First-principles data

ferroelectric orthorhombic HfO2, lanthanum–silicon complex (LaHf–SiHf), charge 0, spin 1/2, about C1 symmetry, nucleus: Hf with 7 O at 2.05 to 2.31 Å, 2.16 Å from the atom with the most spin
functional: hybrid DFT (HSE06)
remark: a lower, rearranged state exists; the electron may be partly the host's own; the isotropic part lacks core polarization
principal ¹⁷⁷Hf hyperfine value (smallest in size): 0.04 MHz
principal ¹⁷⁷Hf hyperfine value (middle in size): -5.88 MHz
principal ¹⁷⁷Hf hyperfine value (largest in size): -6.71 MHz